First-principles data

DFT-PBEsol run on trigonal Co-Ni compound CoNi (P-3m1, #164) finished: volume = 10 Å³/atom
DFT-HSE06 run on MoP2 (Cmc21), +1.6% biaxial strain in the (001) plane, other dimensions held finished: density of states within about 0.2 eV of the Fermi level = 0.126 states/eV per atom, energy relative to the unstrained cell = 10.98 meV/atom, mean in-plane stress, positive in tension = 7.321 GPa
optB86b-vdW run on cubic ordered Hf0.5Zr0.5Ni2 (F-43m, #216) (remark: doubtful: it includes the strain energy of another functional's geometry) finished: formation energy = -0.5 eV/atom
PBEsol+DMFT run on cubic vanadium nickel phosphide (V6NiP) (Pm-3, #200) finished: theoretical band gap = 0.0 eV
DFT-PBEsol run on Fe14AlSn (Cmmm) finished: density of states within about 0.4 eV of the Fermi level = 0.951 states/eV per atom, spin polarisation near the Fermi level = -0.53 %, shear modulus (Hill average) = 83.94 GPa, Young's modulus (Hill average) = 217.0 GPa, largest spin moment on one atom = 2.396 μB, Poisson's ratio (Hill average) = 0.293
PBEsol+DMFT run on rhombohedral Sc-Pd-Pt-Ga compound Sc4PdPt2Ga (R-3m, #166) finished: largest lasting moment of a d shell in the paramagnet = 0.017 μB, largest instantaneous moment of a d shell = 0.738 μB, mass enhancement of the quasiparticles = 1.002
MACE-MPA-0 (machine-learned potential) run on orthorhombic Fe-Pd-Ni compound Fe5PdNi6 (Cmmm, #65) finished: bulk modulus = 183 GPa
r2SCAN+SOC run on orthorhombic ordered Ti2IrSi1.5Ge0.5 (Immm, #71) finished: density of states within about 0.4 eV of the Fermi level = 0.495 states/eV per atom
r2SCAN+rVV10+SOC run on monoclinic C8H8I4 (P21/c, #14) finished: volume = 15 Å³/atom
DFT (LDA) run on Li2CaPbCl6 (R3), +1.5% uniaxial strain along [0001] finished: theoretical smallest direct gap = 4.096 eV
mBJ run on tetragonal F4 O2 Rb2 Te1 (I4/m, #87) finished: theoretical smallest direct gap = 5.856 eV
DFT-HSE06 run on TiNbNi2Cu (Ama2) finished: density of states within about 0.4 eV of the Fermi level = 0.544 states/eV per atom